First-principles data

Rh2FeSn (I4/mmm) was studied in r²SCAN, where its colour CIELAB (L*) equals 80, its colour CIELAB (a*) equals -3, its colour CIELAB (b*) equals -1 and its colour CIELAB (C*) equals 3.
Within r2SCAN+rVV10, SbTe2Se6 (C2/m) is found to have a colour CIELAB (L*) of 77, a colour CIELAB (a*) of -1, a colour CIELAB (b*) of -3 and a colour CIELAB (C*) of 3.
AlCr8V3 (P3m1) was studied in r²SCAN, where its colour CIELAB (L*) equals 83, its colour CIELAB (a*) equals -1, its colour CIELAB (b*) equals 0.00 and its colour CIELAB (C*) equals 1.
Within r²SCAN, Sc4PbC2Bi (P-6m2) is found to have a colour CIELAB (L*) of 77, a colour CIELAB (a*) of 1, a colour CIELAB (b*) of 8 and a colour CIELAB (C*) of 8.